When VZr2S3Se3 (P3m1, no. 156) is calculated with LAK, the net moment is 0.11 μB/atom.
We ran MACE-MPA-0 (machine-learned potential) on PdNiCuAl (I-4m2, no. 119) (remark: without LO-TO splitting) and found that its top optical phonon is 264 cm-1.
When ordered Ga0.8Al0.2P0.6As0.4 (R3m, no. 160) is calculated with DFT-r2SCAN, the energy of formation is -0.53 eV/atom.
When CaMn2Bi2 (P-3m1, no. 164) is calculated with HISS (remark: not the ground state; without LO-TO splitting), the top optical phonon is 187 cm-1.
When CsLi2SeCl (I4mm, no. 107) is calculated with LAK, the energy of formation is -1.73 eV/atom.
When Zr2SnS6 (P-3m1, no. 164) is calculated with DFT-PBEsol (remark: doubtful: it includes the strain energy of another functional's geometry), the energy of formation is -1.24 eV/atom.
When Pb3MgS2Se2 (R-3m, no. 166) is calculated with DFT-HSE06, the energy of formation is -0.77 eV/atom.
When Pb4Cd2Se5Te (P-3m1) (+0.75% biaxial strain in the (0001) plane) is calculated with DFT-r2SCAN, the lowest optical phonon at the zone centre (negative if imaginary) is 25.16 cm⁻¹.
When Li2TlBiBr6 (R-3, no. 148) is calculated with r2SCAN+rVV10+SOC, the energy of formation is -1.33 eV/atom.
When In2GaAl2As5 (I-4m2) is calculated with SevenNet-l3i5 (machine-learned potential), the shear modulus (Hill average) is 27.32 GPa, the Young's modulus (Hill average) is 70.68 GPa, the elastic constant C11 is 97.89 GPa, the elastic constant C12 is 30.52 GPa, the elastic constant C13 is 43.54 GPa and the elastic constant C33 is 82.47 GPa.
We ran optB88-vdW on Ta5Ru (C2/m, no. 12) (+3% [010] uniaxial strain) and found that its density of states within about 0.2 eV of the Fermi level is 0.687 states/eV per atom.
When Cs3FBr2 (P-3m1, no. 164) is calculated with DFT-PBEsol (remark: doubtful), the hole mass (harmonic mean over directions) is 1.891 m_e.